Simulation summary

amorphous SiO2 with a surface F density of 4.1 nm⁻², full inhibitor layer of aniline (bound by aniline + F* → C6H6N* + HF), supercell area 1.45 nm², surface density 3.4 molecules per nm² / r2SCAN+rVV10 (remark: this method missed its lab check on layers' densities and losses; one patch of a glass that a learned potential made; the full layer is unfavourable at 200 °C and 100 Pa; the slab has a lower form; this layer may not form) / mean per-molecule reaction energy (ΔE): 0.53 eV / reaction energy for returning the most weakly bound molecule to the layer: 0.53 eV